Computed values

nickel monoaluminide, (110) film, ~12 Å thick, outermost Al replaced by Fe by PBE => average nearest-neighbor distance 2.467 Å, thickness excluding van der Waals radii 10.26 Å, nearest-neighbour distance from a substitution site to the rest of the slab 2.490 Å
TiNbRu2 (110) [#225], 8.7 Å thick layer by WC => WF 4.5 eV
HfVSi4 [Amm2], (010) surface, 7.1 Å film by PBE => electron affinity 4.6 eV
Sn2GeSSe5, sheet by HSE06 => calculated maximum bandgap in the neighbourhood of the Fermi energy 1.327 eV, calculated energy separation between the highest filled and lowest empty states 1.327 eV
Ge2Sb2Te5 [Cm], neutral Te vacancy (site 4 of 5), 36-atom cell by PBE => mean outward displacement of first-shell atoms from the defect site 0.147 Å, maximum change in position of a host atom 0.210 Å
La4Pt4BiSb3 [P-43m] by r2SCAN => aggregate shear-wave velocity V_S 1.741 km s⁻¹, elastic Debye temperature θ_D 194.4 K
ZrNbC2 (11-20) [#166], 6.4 Å thick layer by PBE => WF 3.6 eV
ZrMoS4 [P-6m2], As substituting for S (next to 3 Zr), 1 in 16 by vdW-DF-C09 => mean density of states in a window of roughly ±0.4 eV centred on E_F 0.309 states/eV per atom
NiZnSn2 (10-10) [#164], 14.7 Å thick layer by PBE => surface formation energy 0.7 J m-2
Zn2SeTe [#160], substitutional As impurity at the Se site (AsSe), site fraction 1/7 by PBEsol => ΔE_sub 1.6 eV
Ti2PtNiSi2 (100) [#31], 3.7 Å thick layer by PET-OMat-S (machine-learned potential) => surface formation energy 2.1 J m-2
Ta2VN3 [#174] by PBEsol (remark: doubtful) => mean density of states in a window of roughly ±0.4 eV centred on E_F 0.290 states/eV per atom
cubic zirconium carbide by rev-vdW-DF2 => calculated bandgap energy 0.0 eV
HfSiO4 [F-43m] by PBE => lattice parameter a 8.293 Å, volumetric mass density 3.151 g/cm3, average nearest-neighbor distance 1.693 Å, minimum atomic pair distance r_min 1.642 Å; vs lab value: HfSiO4 (hafnon, I41/amd): density = 6.97 g/cm³ (calculated from X-ray cell, synthetic)
GeSi5 [#2], substitutional C impurity at the Ge site (CGe), site fraction 1/4 by RPBE (remark: doubtful: it includes the strain energy of another functional's geometry) => ΔE_sub 1.7 eV
PdNiSi2 [#31] by PBEsol => mean density of states in a window of roughly ±0.2 eV centred on E_F 0.290 states/eV per atom, Voigt–Reuss–Hill shear modulus 70.37 GPa, isotropic Young's modulus in the Voigt–Reuss–Hill (VRH) scheme 186.3 GPa, ν_VRH 0.324, polycrystalline longitudinal sound velocity 6.237 km s⁻¹, aggregate shear-wave velocity V_S 3.185 km s⁻¹
Cu3Au-type Pt3Zn (111), 8.9 Å thick layer by LDA => WF 5.5 eV
B20 cobalt monosilicide (001) [#198], 4.4 Å thick layer by PBEsol (remark: doubtful: it includes the strain energy of another functional's geometry) => surface formation energy 2.2 J m-2
face-centered cubic titanium (110), 5.7 Å thick layer by CHGNet 0.3.0 (machine-learned potential) => surface formation energy 1.0 J m-2; vs lab value: Ti (P63/mmc): mean surface energy = 1.7 J/m²
Ni3Sn4 (001) [#12], 15.0 Å thick layer by PBEsol => surface formation energy 1.1 J m-2
WSSe [#156], neutral S vacancy defect (VS) (site 2 of 4), 36-atom supercell by PBE+D3(BJ) => mean outward displacement of first-shell atoms from the defect site -0.043 Å, maximum change in position of a host atom 0.044 Å
NiCu2 [I4/mmm], neutral Ni vacancy, 27-atom cell, Cu-rich by r2SCAN (remark: doubtful) => defect formation energy 1.3 eV
W3S5Se [#8], sheet, 1-layer-thick film by PBE+D3(BJ) (remark: doubtful) => ionization potential (IP) 5.4 eV
SrSnS3 [#62], neutral Sn antisite on the S site (SnS) (next to 1 Sn), 40-atom cell, μ_i = μ_i(pure element) by PBEsol => defect formation energy 3.3 eV